- NiCp(NO) adsorbed on Ni-terminated δ-Ni2Si(100) (axes b < a < c) precovered with 3.8 Cl per nm², simulation cell of 1.05 nm² in the surface plane: rev-vdW-DF2 (remark: the layer rearranges into a higher form than its reference, and a lower one may exist; an adsorbate's ring lies on the surface, and has nearly left its metal) internal Ni-N bond length of the adsorbate 1.85 Å, internal N-O bond length of the adsorbate 1.19 Å